t-ZrO2:Sm (P42/nmc) with 12.5% Sm on the cation sublattice and 3.12% charge-compensating V_O on the O sublattice, 0 GPa, Zr28Sm4O62 quasirandom supercell, single configuration | DFT-PBEsol (remark: not checked against measurements) | min(a_pc, b_pc, c_pc): 5.133 Å | intermediate pseudo-cubic cell parameter: 5.134 Å | length of the longest pseudocubic cell edge: 5.159 Å
antipolar orthorhombic (Pbca) HfO2 with Sr on 6.25% of the cation sites and compensating vacancies on 3.12% of the O sites, stress-free, one quasi-random Hf30Sr2O62 cell | r2SCAN+rVV10 (remark: not checked against measurements) | min(a_pc, b_pc, c_pc): 5.027 Å | intermediate pseudo-cubic cell parameter: 5.124 Å | length of the longest pseudocubic cell edge: 5.207 Å
Ga/Ta co-substituted ZrO2 (monoclinic, P21/c) with cation fractions of 6.25% and 6.25%, respectively, 0 GPa, Zr28Ga2Ta2O64 quasirandom supercell, single configuration | DFT-r2SCAN (remark: not checked against measurements) | min(a_pc, b_pc, c_pc): 5.130 Å | intermediate pseudo-cubic cell parameter: 5.172 Å | length of the longest pseudocubic cell edge: 5.340 Å
antipolar orthorhombic (Pbca) ZrO2 with Si on 6.25% of the cation sites, with the dopants filling adjacent cation planes in turn, normal to the polar phase's c axis, stress-free, Zr30Si2O64 cell | DFT (LDA) (remark: not checked against measurements) | min(a_pc, b_pc, c_pc): 4.980 Å | intermediate pseudo-cubic cell parameter: 5.027 Å | length of the longest pseudocubic cell edge: 5.221 Å
orthorhombic Pca2₁ Hf0.5Zr0.5O2, film constrained in plane to the (111) net of the polar phase, biaxially strained by +1%, own lowest-energy orientation, alloy modeled by one Hf16Zr16O64 SQS | DFT-r2SCAN (remark: not checked against measurements) | min(a_pc, b_pc, c_pc): 5.072 Å | intermediate pseudo-cubic cell parameter: 5.094 Å | length of the longest pseudocubic cell edge: 5.290 Å
t-HfO2:Sc (P42/nmc) with 12.5% Sc on the cation sublattice and 3.12% charge-compensating V_O on the O sublattice, film constrained in plane to the (001) net of the polar phase, biaxially strained by +2%, own lowest-energy orientation, alloy modeled by one Hf28Sc4O62 SQS | r2SCAN+rVV10 (remark: not checked against measurements; the tetragonal cell is distorted, and is tetragonal only on average) | min(a_pc, b_pc, c_pc): 5.031 Å | intermediate pseudo-cubic cell parameter: 5.130 Å | length of the longest pseudocubic cell edge: 5.309 Å
tetragonal polymorph of HfO2 (P42/nmc), polar-phase (011) in-plane lattice, ε_∥ = -1%, this phase in its lowest-energy epitaxial orientation | r2SCAN+rVV10 (remark: not checked against measurements; the tetragonal cell is distorted, and is tetragonal only on average) | min(a_pc, b_pc, c_pc): 5.094 Å | intermediate pseudo-cubic cell parameter: 5.094 Å | length of the longest pseudocubic cell edge: 5.179 Å
monoclinic ZrO2, space group P21/c, with Ce substituted on 6.25% of the cation sublattice, film constrained in plane to the (001) net of the polar phase, biaxially strained by -1%, own lowest-energy orientation, alloy modeled by one Zr30Ce2O64 SQS | DFT-r2SCAN (remark: not checked against measurements) | min(a_pc, b_pc, c_pc): 5.047 Å | intermediate pseudo-cubic cell parameter: 5.252 Å | length of the longest pseudocubic cell edge: 5.380 Å
Y-doped monoclinic ZrO2 (P21/c) with Y on 6.25% of cation sites and charge-compensating vacancies on 1.56% of O sites, 0 GPa, Zr30Y2O63 quasirandom supercell, single configuration | DFT-PBEsol | min(a_pc, b_pc, c_pc): 5.162 Å | intermediate pseudo-cubic cell parameter: 5.214 Å | length of the longest pseudocubic cell edge: 5.320 Å
monoclinic HfO2, space group P21/c, with Si substituted on 6.25% of the cation sublattice, film constrained in plane to the (001) net of the polar phase, biaxially strained by +3%, own lowest-energy orientation, alloy modeled by one Hf30Si2O64 SQS | DFT-PBEsol (remark: not checked against measurements) | min(a_pc, b_pc, c_pc): 5.061 Å | intermediate pseudo-cubic cell parameter: 5.137 Å | length of the longest pseudocubic cell edge: 5.423 Å
Tm-doped monoclinic HfO2 (P21/c) with Tm on 12.5% of cation sites and charge-compensating vacancies on 3.12% of O sites, 0 GPa, Hf28Tm4O62 quasirandom supercell, single configuration | DFT-PBEsol (remark: not checked against measurements) | min(a_pc, b_pc, c_pc): 5.142 Å | intermediate pseudo-cubic cell parameter: 5.188 Å | length of the longest pseudocubic cell edge: 5.298 Å
t-ZrO2:Er (P42/nmc) with 12.5% Er on the cation sublattice and 3.12% charge-compensating V_O on the O sublattice, 0 GPa, Zr28Er4O62 quasirandom supercell, single configuration | DFT-r2SCAN (remark: not checked against measurements) | min(a_pc, b_pc, c_pc): 5.134 Å | intermediate pseudo-cubic cell parameter: 5.135 Å | length of the longest pseudocubic cell edge: 5.171 Å